| Compound | Space group | Case | Functional | Result |
|---|---|---|---|---|
| Pd6VHf | Fm-3m, cubic | (111) slab | r2SCAN meta-GGA | surface energy 1.77 J/m² |
| In2Fe4NaSbO12 | R3, rhombohedral | (11-20) slab | r2SCAN+U | surface energy 1.34 J/m² |
| Co2CuSe3 | P2/m, monoclinic | - | r2SCAN+rVV10 | largest atomic moment 2.06 μB; magnetisation 0.00 T; size of the spin polarisation at Fermi level 0.00 %; lead of parallel spins over the best other order -40 meV per magnetic atom |
| Ga2Fe2Te5 | Cmcm, orthorhombic | - | r2SCAN+rVV10 | calculated band gap 0.00 eV |